Calculated properties

Compound, Space group, Case, Method, Result
Pd4CuAl3 (110), P4/mmm, 6.4 Å film, r2SCAN+SOC, work function 4.82 eV
Zr3MoRu2Si3, Cm, "Hf(Zr) center (site 1 of 2), 1 in 9", DFT (r2SCAN), density of states within about 0.4 eV of the Fermi level 0.339 states/eV per atom